We ran DFT-PBEsol on Ca2EuLa3Zn3In3 (Imm2, no. 44) and found that its mean distance from Eu to its 8 nearest neighbours is 3.318 Å.